First-principles data

UAuGa (P63/mmc, hexagonal) was studied in DFT-r2SCAN, where its net magnetic moment equals 0.0 μB per atom.
Within r²SCAN+U, LiCoInF6 (P42nm) is found to have a net magnetic moment of 0.0 μB per atom.